Computed values

With DFT (r2SCAN), we obtain for the (110) Ti₅TaOs₄ surface (space group P4/mmm, No. 123) a γ_surf of 2.9 J/m^2.

With the RPA on formation and cohesion (on r2SCAN's orbitals), we obtain for ZnSnF₆ (zinc hexafluorostannate) (space group R3̄, No. 148) a RPA cohesive energy of 3.72 eV/atom.

Calculations on the (121) Ba₂Sb₂O₇ surface (space group Imma, No. 74) with r2SCAN+rVV10 (remark: may be polar) yield a γ_surf of 1.4 J/m^2.

With DFT (r2SCAN), we obtain for MgAl₂S₄ (magnesium thioaluminate) (space group I4̄, No. 82) a ρ_calc of 2.21 g cm⁻³, a formation energy ΔEcp relative to the most competing phases of 7 meV/atom and a cohesive energy (E_coh) of 4.35 eV/atom.

Calculations on PuTl₇ (space group Fm3̄m, No. 225) with DFT (r2SCAN) yield a volume per atom of 29 A^3/atom.

Calculations on ThCr2Si2-type SrCo₂Si₂ with DFT (r2SCAN) yield a volume per atom of 17 A^3/atom.

Calculations on Sc₄Bi₃Se (space group Cmmm, No. 65) with r2SCAN+rVV10 yield a bulk modulus B0 of 70 GPa.

Calculations on the (101̄4) Mg₂FePtO₆ surface (space group R3, No. 146) with DFT (r2SCAN) yield a γ_surf of 1.3 J/m^2.

With r2SCAN+rVV10, we obtain for a (0001) slab of CdCl₂ (cadmium chloride) (space group R3̄m, No. 166) an ionization potential (IP) of 8.3 eV.

Calculations on the (210) Ta₄NiGa surface (space group P4/nbm, No. 125) (spin-paired calculation) with DFT (r2SCAN) yield a γ_surf of 2.9 J/m^2.

With DFT (r2SCAN), we obtain for RhSn₄ (space group I4₁/acd, No. 142) a bulk modulus B0 of 74 GPa.

Calculations on the (010) La₂GdO₃ surface (space group Immm, No. 71) with DFT (r2SCAN) yield a work function Φ of 2.9 eV.

With DFT (r2SCAN), we obtain for Fe3Al2 (space group R-3m) a computed band gap of 0.0 eV.

Calculations on RbNaS (space group P4/nmm, No. 129) with r2SCAN+rVV10 yield a net magnetization of 0.0 μB per atom.

Calculations on Ca₂NdNbO₆ (space group Pc, No. 7) with HSE06, on r2SCAN's cells (remark: 4f levels left out) yield a dE_g/dP (HSE06) of 10.6 meV per GPa and a HSE06 hydrostatic gap deformation potential ∂Eg/∂ln V of -1.48 eV.

Calculations on Ag2CdSnTe3S (space group P1) (light: lamp, lifetime: 1, gap: HSE06, bands: semilocal) with a photovoltaic cell's simulation (drift-diffusion, with HSE06's gap and AMSET on r2SCAN's bands) yield a photovoltaic efficiency η under lamplight of 0.6 %, an open-circuit voltage under lamp illumination of 0.04 V, a short-circuit responsivity under the lamp spectrum of 471 mA/W and a PV cell fill factor in lamplight of 30 %.

With DFT (r2SCAN), we obtain for MgAu₇Al₂ (space group I4/mmm, No. 139) a ρ_calc of 13.50 g cm⁻³, a formation energy ΔEcp relative to the most competing phases of 6 meV/atom, a cohesive energy (E_coh) of 3.62 eV/atom and a density of states at the Fermi level of 0.28 per eV per atom.

With r2SCAN+U, we obtain for Sr₂Cu₂VF₁₂ (space group P1̄, No. 2) a volume per atom of 13 A^3/atom.

Calculations on BaTiN₂ (space group P4/nmm, No. 129) with DFT (r2SCAN) yield a bulk modulus B0 of 111 GPa.

Calculations on ordered MoSe₀.₅S₁.₅ (space group P3m1, No. 156) with r2SCAN+rVV10 yield a volume per atom of 19 A^3/atom.

With DFT (r2SCAN), we obtain for MnRuSn₄ (space group I422, No. 97) (remark: the magnetic order is undecided) a net magnetization of 0.0 μB per atom.

Calculations on AlTaO4 (space group C2/m) with DFT (r2SCAN) yield a net magnetization of 0.0 μB per atom.

With r2SCAN+U, we obtain for t-lithium iron(III) oxide (space group Pna2₁, No. 33) a ρ_calc of 3.57 g cm⁻³ and a formation energy ΔEcp relative to the most competing phases of 12 meV/atom. Experimentally, LiFeO2 (cubic, Fm-3m) has a density of 4.368 g/cm³ (single crystal).

With DFT (r2SCAN), we obtain for a (001) slab of Y₂Te₃ (yttrium(III) telluride) (space group Fddd, No. 70) a γ_surf of 0.4 J/m^2.

Calculations on ZrB (zirconium monoboride) (space group R3̄m, No. 166) with DFT-PBEsol yield a ρ_calc of 6.24 g cm⁻³, a formation energy ΔEcp relative to the most competing phases of 37 meV/atom and a density of states at the Fermi level of 0.33 per eV per atom. Experimentally, ZrB (NaCl type, Fm-3m) has a density of 6.7 g/cm³ (from X-rays).

Calculations on olivine-type Mn₂SiS₄ (space group Pnma, No. 62) with hybrid DFT (HSE06) yield a computed direct band gap of 2.52 eV.

With DFT (r2SCAN), we obtain for the (010) gamma-cobalt metavanadate surface a γ_surf of 0.5 J/m^2.

With DFT (r2SCAN), we obtain for Sr2MgH6 (space group P-3m1) a ρ_calc of 3.15 g cm⁻³, a formation energy ΔEcp relative to the most competing phases of 4 meV/atom and a cohesive energy (E_coh) of 2.69 eV/atom.

Calculations on NaZnP (space group P4/nmm) with DFT (r2SCAN) yield a volume per atom of 19 A^3/atom.

Calculations on Hf₆Co₇Al₁₆ (space group Fm3̄m, No. 225) with DFT (r2SCAN) yield a net magnetization of 0.2 μB per atom.

With DFT (r2SCAN), we obtain for the (112̄3) Si₂BP surface (space group R3m, No. 160) a γ_surf of 1.0 J/m^2.

With DFT (r2SCAN), we obtain for the (10-10) surface of ErCo3Ga2 (space group P6/mmm) a γ_surf of 1.7 J/m^2.